DFT results

DFT-LDA predicts that the (110) surface of NbCr (Pm-3m) (10.8 Å film) (remark: doubtful: it includes the strain energy of another functional's geometry) has a surface energy of 3.05 J/m².

HISS+SOC gives a (11-20)-oriented ZnCaSbH surface (R-3m, #166) (6.5 Å film) (remark: doubtful: it includes the strain energy of another functional's geometry) a surface energy of 0.56 J/m².

r²SCAN+D3(BJ) predicts that a free-standing 2D crystal of gamma′-GaSe (2 layers) has an electron affinity of 3.76 eV. Experiment gives GaSe (phase not stated) an electron affinity of 3.35 eV.

r2SCAN meta-GGA gives Ta-site Sb in L12 Co3Ta (1 in 8) a density of states within about 0.4 eV of the Fermi level of 0.843 states/eV per atom.